DFT results

rhombohedral HfCuLiBr₆ in R3, #146 (+0.75% shear deformation between [1-100] and [0001]) was studied in HSE06+D3(BJ), where its computed band gap equals 3.35 eV. When unstrained LuVO4 (I41/amd) is measured, the band gap is 3.8 eV (single crystal). scheelite-type LuVO4 in I41/a (+2.4% biaxial strain in the (110) plane) was studied in LDA, where its computed band gap equals 2.39 eV. triclinic ordered Cr₄Al₀.₅In₀.₅ in P-1, #2 was studied in HISS (remark: not the ground state; doubtful), where its computed band gap equals 0.00 eV. hexagonal Sn₃Ag₂Sr in P6/mmm, #191 was studied in HSEsol, where its computed band gap equals 0.00 eV. hexagonal ZrHfSbN in P-6m2, #187 was studied in HSE06, where its computed band gap equals 0.00 eV. Within PBEsol, monoclinic GaInScYN₄ in Pm, #6 is found to have a computed band gap of 0.92 eV. tetragonal LaKF₄ in P4/mmm, #123 was studied in RS-DDH, where its computed band gap equals 11.42 eV. Within HSEsol, rhombohedral Al₄CuIr₂ in R-3m, #166 is found to have a computed band gap of 0.00 eV. Within GW (G0W0@HSE06), orthorhombic LiSiNO in Pmmn, #59 (fixed LiTiNO cell) is found to have a computed band gap of 5.08 eV. Within HSE06, tetragonal TaKAs₂ in I-42d, #122 is found to have a computed band gap of 0.99 eV. GaAlN2 in R3m (+2% biaxial strain in the (0001) plane, other dimensions held) was studied in B3LYP, where its computed band gap equals 4.20 eV. tetragonal Cd₂AgBO₄ in I-42m, #121 (fixed AgZn₂BO₄ cell) was studied in rVV10, where its computed band gap equals 0.21 eV.